When the reaction [CHO2]* + Mo(CO)6 → [CHO2]Mo(CO)5* + CO at a full inhibitor layer of HCOOH (bound by HCOOH → CHO2* + ½ H2; 5.6 per nm²) on bare TiN(100) (1.78 nm² cell) is calculated with rev-vdW-DF2//r2SCAN+rVV10 (remark: not checked against measurements; from a constrained structure, not a true saddle; its electronic state is in doubt), the activation barrier (from the adsorbed state) is 1.89 eV.
We ran rev-vdW-DF2//r2SCAN+rVV10 on the reaction O-H* + HfCp(NMe2)3 → O-Hf(NMe2)3* + CpH (HfCp(NMe2)3 = (cyclopentadienyl)tris(dimethylamido)hafnium) on native oxide of Co metal (wurtzite CoO(0001) model, 5.7 bridging OH groups per nm²) (1.40 nm² cell) (remark: r2SCAN+rVV10 missed its lab check on barriers; a higher saddle may lie on the way; a lower path may exist; includes a rearrangement of the surface; this method nearly closes the oxide's gap) and found that its activation barrier (from the adsorbed state) is 0.84 eV.
When the reaction MoH(C5H5)2* + H2 → MoH2(C5H5)2* + H* (with that H on an atom that held the fragment, and then MoC10H12 leaves to the gas) on β-Si3N4(0001) with 6.0 OH and 6.0 NH per nm², carrying the product of O-H* + MoCp2H2 → O-MoH(C5H5)2* + H2 (1.50 nm² cell) is calculated with HSE06-D3(BJ)//r2SCAN+rVV10 (remark: not checked against measurements; the slab has a lower form), the activation barrier (from the adsorbed state) is 1.40 eV, the transition-state energy (relative to the separated reactants) is 1.31 eV, the reaction energy (from the separated reactants to the adsorbed products) is -0.49 eV, the reaction energy (from the separated reactants to the separated products) is 0.52 eV and the desorption energy of the gaseous product is 1.01 eV.
When the reaction HfCp(NMe2)3 → Hf(NMe2)3* + C5H5* (HfCp(NMe2)3 = (cyclopentadienyl)tris(dimethylamido)hafnium) on clean Cu(100) surface (1.01 nm² cell) is calculated with optB88-vdW//r2SCAN+rVV10 (remark: r2SCAN+rVV10 missed its lab check on barriers; a higher saddle may lie on the way; crowded by its periodic images; the adsorbed molecule has a nearly broken bond), the activation barrier (from the adsorbed state) is 0.77 eV.
We ran r2SCAN+rVV10 on the reaction [C2H3O2]* + Ta(NMe2)5 → NMe2* + [C2H3O2]Ta(NMe2)4* (Ta(NMe2)5 = pentakis(dimethylamido)tantalum) at a full inhibitor layer of acetic acid (bound by AcOH → C2H3O2* + ½ H2; 5.2 per nm²) on distorted cubic TaN(100), bare (1.54 nm² cell) (remark: not checked against measurements; a structure isn't fully relaxed; from a constrained structure, not a true saddle; its electronic state is in doubt; the ideal slab's distortion is peculiar to this cell) and found that its activation barrier (from the adsorbed state) is 4.03 eV.
We ran rev-vdW-DF2//r2SCAN+rVV10 on the reaction Ru(tmm)(CO)3 → Ru(tmm)(CO)2* + CO (Ru(tmm)(CO)3 = tricarbonyl(trimethylenemethane)ruthenium) at a full inhibitor layer of pyridine (bound by pyridine → C5H4N* + H*; 2.0 per nm²) on amorphous MoO3 with an OH density of 4.1 nm⁻², as a model of native Mo oxide (1.46 nm² cell) (remark: not checked against measurements; a structure isn't fully relaxed; its electronic state is in doubt; one patch of a glass that a learned potential made) and found that its activation barrier (from the adsorbed state) is 1.68 eV.
We ran rev-vdW-DF2//r2SCAN+rVV10 on the reaction RuH(dmpd)* + H2 → RuH2* + Hdmpd on Si(100)-(2×1), with one H on each dimer atom, carrying the product of Si-H* + Ru(dmpd)2 → Si-Ru(dmpd)* + Hdmpd (with further changes of bonds) (1.18 nm² cell) (remark: not checked against measurements; a higher saddle may lie on the way; includes a rearrangement of the surface; other bonds change too; the precursor's own reaction is doubtful) and found that its activation barrier (from the adsorbed state) is 0.98 eV.
We ran optB88-vdW//r2SCAN+rVV10 on the reaction Ru(acac)3 → C15H20O6Ru* + H* (by C-H scission; Ru(acac)3 = tris(acetylacetonato)ruthenium) on bare W(110) (1.48 nm² cell) (remark: r2SCAN+rVV10 missed its lab check on barriers; a lower path may exist; crowded by its periodic images; the adsorbed molecule has a nearly broken bond) and found that its activation barrier (from the adsorbed state) is 1.74 eV.